{"compound": "CHOH/RuAl(100) (Al-terminated)", "method": "r²SCAN+rVV10//rev-vdW-DF2", "remark": "the same calculation in rev-vdW-DF2 missed its lab check", "formation energy relative to CH4(g), H2O(g) and H2(g) [eV]": 1.99}
{"compound": "RhO(cod) adsorbed on Rh(111)", "system": "cod: 1,5-cyclooctadiene", "method": "r²SCAN+rVV10//rev-vdW-DF2", "remark": "the same calculation in rev-vdW-DF2 missed its lab check; the slab's lower magnetic state isn't used", "formation energy taking Rh(s), CH4(g), H2O(g) and H2(g) as the reference states [eV]": 7.76}
{"compound": "Ti(N(CH3)2)3 adsorbed on Si-terminated TiSi(210) (axes b < c < a)", "method": "RPBE//rev-vdW-DF2", "remark": "the same calculation in rev-vdW-DF2 missed its lab check", "formation energy taking Ti(s), CH4(g), NH3(g) and H2(g) as the reference states [eV]": 5.34}
{"compound": "CH3N(CH)NH2 on the (0001) surface of cobalt", "method": "RPBE//rev-vdW-DF2", "remark": "the same calculation in rev-vdW-DF2 missed its lab check", "formation energy relative to CH4(g), NH3(g) and H2(g) [eV]": 4.73}
{"compound": "oxygen interstitial in a-InGaZnO4", "system": "at a site where it rests at charge 0 as a peroxide ion, with O bonded to Zn at 2.05 Å, Ga at 2.07 Å, and O bonded to Ga at 1.95 Å, Zn at 2.10 Å, In at 2.28 Å, Fermi level at the conduction band minimum, against ½O2", "method": "DFT-r2SCAN", "remark": "a learned potential made the glass; not checked against measurements, and a related check on crystals missed; one site in one model", "formation energy at charge 0 [eV]": 0.90, "formation energy at charge -2 [eV]": -1.02}
{"compound": "CH2C(C)CCHCHC on the (0001) surface of ruthenium", "method": "RPBE//rev-vdW-DF2", "remark": "the same calculation in rev-vdW-DF2 missed its lab check", "formation energy referenced to gas-phase CH4 and H2 [eV]": 9.26}
{"compound": "adsorbed SiFN(CH3)2 on Co/Si-terminated CoSi(100)", "method": "optB88-vdW//rev-vdW-DF2", "remark": "the same calculation in rev-vdW-DF2 missed its lab check", "formation energy relative to CH4(g), NH3(g), SiH4(g), HF(g) and H2(g) [eV]": -1.08}
{"compound": "adsorbed SiI3 on the Ni-terminated (100) surface of δ-Ni2Si (axis convention b < a < c)", "method": "rev-vdW-DF2", "remark": "this method missed its lab check; some starts fell apart, so it may be short-lived", "formation energy relative to HI(g), SiH4(g) and H2(g) [eV]": -4.83}